DFT results

formula	symmetry	functional	density of states within about 0.2 eV of the Fermi level [states/eV per atom]
ZrNbSn2Sb2	P4mm	HSE12	0.222